DFT results

compound, system, method, remark, "length of the Ir-N bond created by the reaction, measured in the product [angstrom]"
amorphous Si3N4 with 4.3 NH2 and 4.3 NH per 100 Å² of surface, "reaction N-H* + Ir(MeCp)(chd) → N-Ir(chd)* + MeCpH (Ir(MeCp)(chd) = (1,3-cyclohexadiene)(methylcyclopentadienyl)iridium), cell footprint 1.16 nm²", r²SCAN+rVV10, includes a surface proton's move; its edge-sharing tetrahedra may be unusually reactive; one patch of a glass that a learned potential made; the slab has a lower form, 2.20